{"formula": "single Pb atom on suspended h-BN monolayer with a tetravacancy centred on one N whose 6 edge atoms are substituted by O", "case": "at its landing site", "xc": "r²SCAN+rVV10", "atoms-in-molecules (AIM) charge on Pb [e]": 0.06, "m_Hirshfeld(Pb) [μ_B]": 1.72, "M_tot [μ_B]": 2, "shortest lead–oxygen distance [Å]": 2.94}